compound, symmetry, case, functional, result
perovskite Ti3AlC, -, "uniaxial [110] strain of +2.25%, laterally clamped", DFT-r2SCAN, N(E) within ~0.2 eV of EF 0.600 states/eV per atom; E_strain 6.504 meV/atom; uniaxial tensile stress (negative in compression) 6.205 GPa
TiTaSi4, F222, -, DFT-PBEsol, N(E) within ~0.2 eV of EF 0.259 states/eV per atom; Drude plasma energy ħω_p averaged over directions 4.297 eV; ρ × λ (directional average) 19.65 10⁻¹⁶ Ω m²